Si(111), with one Cl on each top Si atom, one impact of a neutral 25 eV Ar atom, incident along the normal, on a line that passes 1.72 Å from Cl 2.1 Å above the top and 1.72 Å from Si at the top, slab at 0 K, depths below the host's highest atom, negative above it | r²SCAN molecular dynamics (remark: one trajectory, not a mean) | instantaneous depth of the bombarding particle 40.6 fs into the trajectory: -1.50 Å | instantaneous depth of the bombarding particle 49.3 fs into the trajectory: -0.89 Å | instantaneous depth of the bombarding particle 53.8 fs into the trajectory: -0.69 Å | instantaneous depth of the bombarding particle 77.1 fs into the trajectory: -0.77 Å | instantaneous depth of the bombarding particle 120.6 fs into the trajectory: -2.03 Å | instantaneous depth of the bombarding particle 174.6 fs into the trajectory: -3.84 Å